Within rev-vdW-DF2, 2L PtSe$_2$ with antiparallel AbC-AcB stacking order (sites lettered from the bottom, anions in capitals, doped by two symmetric gates, carriers at 300 K, atoms held fixed) (remark: not checked against measurements) is found to have a share of the conduction electrons in layer 1 from the bottom at n$_{2D}$ = 0.3×10¹³ cm⁻² of 0.47, a share of the conduction electrons in layer 2 from the bottom at n$_{2D}$ = 0.3×10¹³ cm⁻² of 0.53, a share of the conduction electrons in layer 1 from the bottom at n$_{2D}$ = 1×10¹³ cm⁻² of 0.47, a share of the conduction electrons in layer 2 from the bottom at n$_{2D}$ = 1×10¹³ cm⁻² of 0.53, a share of the conduction electrons in layer 1 from the bottom at n$_{2D}$ = 3×10¹³ cm⁻² of 0.46 and a share of the conduction electrons in layer 2 from the bottom at n$_{2D}$ = 3×10¹³ cm⁻² of 0.54. Within DFT-LDA, a 4-layer stack of InSe in AbbA BccB AbbA BccB stacking (sites lettered from the bottom, anions in capitals, doped by two symmetric gates, carriers at 300 K, atoms held fixed) (remark: not checked against measurements) is found to have a share of the conduction electrons in layer 1 from the bottom at n$_{2D}$ = 0.3×10¹³ cm⁻² of 0.23, a share of the conduction electrons in layer 2 from the bottom at n$_{2D}$ = 0.3×10¹³ cm⁻² of 0.28, a share of the conduction electrons in layer 3 from the bottom at n$_{2D}$ = 0.3×10¹³ cm⁻² of 0.26, a share of the conduction electrons in layer 4 from the bottom at n$_{2D}$ = 0.3×10¹³ cm⁻² of 0.23, a share of the conduction electrons in layer 1 from the bottom at n$_{2D}$ = 1×10¹³ cm⁻² of 0.23 and a share of the conduction electrons in layer 2 from the bottom at n$_{2D}$ = 1×10¹³ cm⁻² of 0.28. an antiparallel bilayer of WS2 on MoS2 in AbA BaB stacking (sites lettered from the bottom, anions in capitals, strained to a common lattice, doped by two symmetric gates, carriers at 300 K, atoms held fixed) was studied in r2SCAN+rVV10 (remark: not checked against measurements), where its share of the conduction electrons in layer 1 from the bottom at n$_{2D}$ = 0.3×10¹³ cm⁻² equals 1, its share of the conduction electrons in layer 2 from the bottom at n$_{2D}$ = 0.3×10¹³ cm⁻² equals 0.00, its share of the conduction electrons in layer 1 from the bottom at n$_{2D}$ = 1×10¹³ cm⁻² equals 1, its share of the conduction electrons in layer 2 from the bottom at n$_{2D}$ = 1×10¹³ cm⁻² equals 0.00, its share of the conduction electrons in layer 1 from the bottom at n$_{2D}$ = 3×10¹³ cm⁻² equals 0.91 and its share of the conduction electrons in layer 2 from the bottom at n$_{2D}$ = 3×10¹³ cm⁻² equals 0.09. Within rev-vdW-DF2, 3R-stacked bilayer WSe$_2$ (AbA BcB) (sites lettered from the bottom, anions in capitals, doped by two symmetric gates, carriers at 300 K, atoms held fixed) (remark: not checked against measurements) is found to have a share of the conduction electrons in layer 1 from the bottom at n$_{2D}$ = 0.3×10¹³ cm⁻² of 0.58, a share of the conduction electrons in layer 2 from the bottom at n$_{2D}$ = 0.3×10¹³ cm⁻² of 0.42, a share of the conduction electrons in layer 1 from the bottom at n$_{2D}$ = 1×10¹³ cm⁻² of 0.58, a share of the conduction electrons in layer 2 from the bottom at n$_{2D}$ = 1×10¹³ cm⁻² of 0.42, a share of the conduction electrons in layer 1 from the bottom at n$_{2D}$ = 3×10¹³ cm⁻² of 0.56 and a share of the conduction electrons in layer 2 from the bottom at n$_{2D}$ = 3×10¹³ cm⁻² of 0.44.